| crystal | space group | functional | formation energy [eV per atom] |
|---|---|---|---|
| HfN6Zr5 | #187 | r2SCAN+SOC | -1.9 |